First-principles data

cubic Tl<sub>5</sub>Br<sub>13</sub> in F23, No. 196 / r2SCAN+rVV10 / density 4.86 g/cm³ / energy above competing phases 156 meV/atom / cohesive energy 2.19 eV/atom
CsFe2Cl7 in P21 / DFT (PBE) / density 2.16 g/cm³ / energy above competing phases -13 meV/atom / cohesive energy 3.18 eV/atom
Pb2SeF2 in P-3m1 / hybrid DFT (HSE06) / calculated least direct gap 2.51 eV
trigonal Gd<sub>2</sub>BaO<sub>2</sub>F<sub>4</sub> in P-3m1, No. 164 / DFT (PBE) / density 6.49 g/cm³ / energy above competing phases 56 meV/atom / cohesive energy 6.01 eV/atom